At the r2SCAN+rVV10 level, a fcc Au(111)/rhombohedral B6As(0001) junction (remark: this method failed a lab check: work of separation) shows a work of separation of 2.78 J/m².

At the r2SCAN+rVV10 level, Fm-3m SrO(100) on R-3m RbNdO2(0001) shows a work of separation of 0.201 J/m², a shortest distance across of 3.14 Å and an interface dipole of -0.0416 eV.

According to r2SCAN+rVV10, Sb(0001)/C-terminated W2C(110) has a work of separation of 1.24 J/m², a contact angle of 0 degrees and a spacing of 2.35 Å.

According to r2SCAN+rVV10, bilayer Nb2PdSe6 (remark: this method failed a lab check: work of separation) has a work of separation of 0.352 J/m².